Simulation summary

crystal	symmetry	system	theory	volume per atom [Å3/atom]
tetragonal Ta-Nb-Co-Al compound TaNbCo6Al4	I4/mmm	-2.25% (001) biaxial strain	DFT (PBEsol)	12
MgCdHg2Te4	P3m1	-	r²SCAN+SOC	35